Computed values

DFT (r2SCAN) predicts that SnCo<sub>6</sub>Zr<sub>12</sub> (#204) has a magnetic moment per atom of 0.03 μ_B/atom. DFT (r2SCAN) gives Fe<sub>9</sub>ZrY<sub>2</sub> (#166) a magnetic moment per atom of 1.58 μ_B/atom. DFT (r2SCAN) gives Sc<sub>6</sub>ON<sub>2</sub> (#12) a magnetic moment per atom of 0.00 μ_B/atom. r²SCAN+U predicts that WNb<sub>3</sub>Ba<sub>2</sub>O<sub>12</sub> (#166) has a magnetic moment per atom of 0.00 μ_B/atom. DFT (r2SCAN) predicts that Mn<sub>11</sub>Ge<sub>8</sub> (#62) has a magnetic moment per atom of 1.72 μ_B/atom. Experiment gives it a saturation moment per atom of 0.029 μB (Mn11Cr8 type, ferromagnetic state above 150 K). r²SCAN+rVV10 predicts that C<sub>14</sub>H<sub>20</sub>CuN<sub>10</sub>O<sub>8</sub> (#2) has a magnetic moment per atom of 0.02 μ_B/atom. DFT (r2SCAN) gives Bi3OsO7 (P21) a magnetic moment per atom of 0.00 μ_B/atom. DFT (r2SCAN) predicts that Ir<sub>2</sub>RhNi<sub>8</sub> (#12) has a magnetic moment per atom of 0.78 μ_B/atom. r²SCAN+rVV10 gives MnBi<sub>3</sub>Se<sub>6</sub> (#146) a magnetic moment per atom of 0.40 μ_B/atom. DFT (r2SCAN) predicts that Cu<sub>4</sub>RhNi<sub>4</sub> (#139) has a magnetic moment per atom of 0.33 μ_B/atom. DFT (r2SCAN) predicts that RuMn<sub>5</sub> (#12) has a magnetic moment per atom of 0.00 μ_B/atom. DFT (r2SCAN) gives VTiSe<sub>3</sub> (#148) a magnetic moment per atom of 0.00 μ_B/atom. DFT (r2SCAN) predicts that Al<sub>5</sub>FeY (#123) has a magnetic moment per atom of 0.00 μ_B/atom. DFT (r2SCAN) predicts that MnPt6In (Fm-3m) has a magnetic moment per atom of 0.00 μ_B/atom. r²SCAN+U gives Cu<sub>6</sub>Ba<sub>4</sub>F<sub>19</sub> (#197) a magnetic moment per atom of 0.17 μ_B/atom. DFT (r2SCAN) predicts that Y2MoAl3 (R-3m) has a magnetic moment per atom of 0.00 μ_B/atom.